ordered Sc0.5Al0.5N in #10 by GW (G0W0 from HSE06) => theoretical smallest direct gap 2.317 eV
K2Na2SeTe in #99 by r²SCAN (remark: without LO-TO splitting) => highest optical phonon frequency at Γ 199 cm-1
Be4SO3 in #215 by HSE06 => transverse elastic wave velocity in the polycrystal 6.572 km/s, Debye temperature (elastic) 1059 K
Si4C3Ge in #215, -1.5% biaxial strain parallel to (001) by LDA (remark: doubtful: the k-mesh, or the interpolation on it, may be too coarse) => electronic DOS in a window of about ±0.2 eV centered on the Fermi energy 0.137 states/eV per atom
W4Cu in #87 by r²SCAN => direction-averaged Drude plasma frequency 4.847 eV, ħω_p,ab 4.485 eV, bare c-axis plasma frequency ω_p,c 5.500 eV, ρ_0λ averaged over transport directions 9.920 10⁻¹⁶ Ω m², basal-plane ρλ 11.30 10⁻¹⁶ Ω m², ρλ figure of merit for c-axis transport 7.968 10⁻¹⁶ Ω m²
Ca6Al2N in #12 by r²SCAN => formation energy per atom -0.41 eV/atom
Mn3Fe5 in #155 by SevenNet-l3i5 (machine-learned potential) (remark: doubtful: it relaxed to a cell whose proportions differ from the given one's by over 8%) => K_0 145 GPa
hcp Ni in P63/mmc by HSE06 (remark: doubtful: the cell isn't fully relaxed) => lowest optical phonon frequency at Γ (imaginary shown as negative) 136.4 cm-1